Calculated properties

According to r2SCAN, a Na interstitial defect in ordered Ga0.75Al0.25P (space group P-43m, cubic) (chemically ordered alloy) has a Q_Bader(Na), q = +1 of 0.79 e.
According to harmonic transition-state theory on optB88-vdW//rev-vdW-DF2, the reaction Al(CH3)2* + Ti(CH3)Cl3* → Al(CH3)2Cl* + Ti(CH3)Cl2* on the Al-terminated Al3Ti(110) surface (remark: the same calculation in rev-vdW-DF2 missed its lab check on barriers; further bonds break past the saddle) has a log10 k_fwd (s⁻¹ per site, unit coverages) at 200 °C of 7.5, a log10 k_fwd (s⁻¹ per site, unit coverages) at 300 °C of 8.3 and a log10 k_fwd (s⁻¹ per site, unit coverages) at 400 °C of 8.8.
According to HISS, O2 as a molecular interstitial in an amorphous oxide with cation composition Ga:Zn = 1:1 (remark: a learned potential made the glass; not checked against measurements, and a related check on crystals missed) has a standard deviation of the effective electron-electron correlation energy U over near-void sites of 0.53 eV.
At the r2SCAN level, near-interface Mg_Ga in an a-HfO2/a-InGaZnO4 stack (a-InGaZnO4 side of interface 1, d = 3.1 Å) (remark: one site in one model; shallow levels aren't counted; includes a wider rearrangement of the stack) shows a most stable defect charge state with the Fermi energy at the amorphous InGaZnO4 valence-band edge of 1 e and a q(E_F = E_CBM), a-InGaZnO4 of -1 e.
According to r²SCAN+rVV10//rev-vdW-DF2, N2 adsorbed on Ru(0001) precovered with 1.3 dmbd per nm² (1.59 nm² cell, dmbd: 2,3-dimethylbutadiene) (remark: the same calculation in rev-vdW-DF2 missed its lab check on clean surfaces; the clean surface's cell may differ in width) has a ΔE_ads relative to the clean surface (positive = weaker adsorption) of -0.05 eV.
According to rev-vdW-DF2, the dissociation of adsorbed Si3H8 into adsorbed SiH3SiH2 and SiH3 on Si-terminated CoSi2(111) with 9.0 preadsorbed Cl atoms per nm² (lateral cell area: 1.12 nm²) (remark: this method missed its lab check on clean surfaces' barriers; the surface itself rearranges; may include a further rebuilding of the surface; only an estimate, as no saddle converged) has a forward barrier E_a,fwd, referenced to the adsorbed reactant of 2.72 eV and a saddle-point energy with respect to the gaseous reactant of 2.35 eV.
According to r²SCAN with a full core hole, the mean spectrum of 8 random O atoms in non-crystalline In-Zn oxide of metal composition In:Zn = 1:5 (defect-free, melt-quenched sample 3, broadened by 1 eV, energy scale aligned to the experimental peak of ZnO) (remark: such values missed their lab check; a learned potential made the glass) has an O K-edge XANES onset energy at σ = 0.25 Mb of 531.89 eV, a centroid energy of the O K-edge absorption spectrum between 528 and 548 eV of 538.61 eV, an O K-edge XANES peak energy (peak 1 of 2) of 533.9 eV and an absorption peak position E_peak at the O K edge (peak 2 of 2) of 537.3 eV.
According to HISS, Al on In's site near the interface of amorphous Al2O3 on amorphous In3GaZn2O8 (0.1 Å into the amorphous Al2O3 from interface 1, at a site bonded to 5 O) (remark: one site in one model; a metastable level in HSE06; involves a charge at which the stack's own anions bond to each other; the same calculation in HSE06 missed its lab check) has a (+2/+1) charge transition level above the VBM of amorphous In3GaZn2O8 of 1.81 eV.
According to r²SCAN+rVV10 on rescaled rev-vdW-DF2 geometries, Si-terminated C49-TiSi2(021) with one Ti atom 4.2 Å below the surface replaced by Zn (lattice parameters a < c < b) (remark: the same calculation in rev-vdW-DF2 missed its lab check on pure metals; the real surface would probably be partly covered by its own adatoms) has a Zn-for-Ti substitution energy vs. solid zinc and titanium of 4.29 eV.
At the HSE06 level, a P-on-Ga antisite defect in 3C-gallium monophosphide (charge +1, spin 1/2, about C3v symmetry, nucleus: Ga with 4 P at 2.34 to 2.39 Å, 6.14 Å from the atom with the most spin, mean of 3 alike) shows a spin-up minus spin-down electron count in the atom's Voronoi cell of 0.014 electrons, a site-projected net spin of s character (PAW sphere) of 0.003 electrons, a PAW-sphere p spin population of the atom of 0.003 electrons and a d-projected spin magnetization within the atom's PAW sphere of 0.004 electrons.
According to r2SCAN, Nb at the Cu Σ3 (111)[1-10] symmetric tilt GB (fcc) (site of lowest segregation energy, one solute atom per 0.66 nm²) has a nearest Cu neighbor distance of the Nb solute of 2.59 Å, a Bader charge on the Nb solute atom of 1.11 e and a Voronoi volume of the Nb solute of 12.3 Å³.
At the binary-encounter-Bethe (BEB) theory on G0W0 levels//ωB97X-D3(BJ) level, gaseous GeH3(OtBu) (name: (tert-butoxy)germane) (remark: this method missed its lab check) shows a maximum total electron ionization cross section σ_max of 17.8 Å².
According to HSE06, Ag on a lattice site in diamond (carbon) (charge -1, spin 1, about C3v symmetry, nucleus: Ag with 12 C at 1.89 to 2.57 Å, part of the defect and with the most spin) (remark: transition-metal guests' couplings missed their lab check; the orbital term is left out, and may be large) has an axial component b of the ¹⁰⁷Ag hyperfine tensor (A_∥ = A_iso + 2b) of 18.7 MHz.
According to r²SCAN ΔSCF on r²SCAN+rVV10 geometries, a surface O atom (bonded to 3 Ti; accepting an H bond from N; 0.1 Å below the adsorbate-free surface's top heavy atom; one of 3 alike) beside reacted Hf(NMe2)4 (turned into C8H27HfN4 (with H3 from the slab, on O)) on TiN(111), with a full layer of O in the places of the next N, and H on one O in three (coverage 0.62 per nm²) (remark: its lab check passed, but had no case like this; an idealized termination; other products may be lower; the hole is probably overscreened in this small cell) has an O 1s binding energy (referenced to the Fermi level, calibrated to one measured line) of 530.55 eV.
At the r²SCAN+rVV10 level, a bilayer of GaSe-type Ga2SSe (Se-Ga-Ga-S from the bottom) on GaS sliding from AbbA BaaB to AbbA CbbC stacking (registry given bottom first, anions in caps, strained to a shared lattice constant a) (remark: not checked against measurements; the shear stress is rough) shows a peak interlayer shear stress (out of AbbA BaaB stacking) of 275 MPa.
According to r²SCAN+rVV10, Mg and Hf co-doped wurtzite GaN (16.7% and 16.7% of cation sites, respectively) (film orientation (0001), +2% biaxial strain, single quasi-random Ga32Mg8Hf8N48 supercell, lowest unconstrained path located for switching 48 formula units) (remark: not checked against measurements) has an energy barrier to polarisation reversal, ΔE_b of 80.6 meV per formula unit.